Crystal & System & Method & Remark & Piezoelectric constant d31 [pm/V] & Piezoelectric constant d32 [pm/V] & Piezoelectric constant d15 [pm/V] & Piezoelectric constant d24 [pm/V] \\
\hline
Y,V-codoped polar orthorhombic ZrO2 (Pca2₁) with 6.25% Y and 6.25% V on the cation sites & stress-free, one quasi-random Zr28Y2V2O64 cell, single domain, axis 1 the long one and 3 along the polarization as counted from fluorite & HSE06 & not checked against measurements; the polar phase is strongly distorted; uncertain, as one strain is very soft & 15.9 & -21.4 & -21.8 & 19.6 \\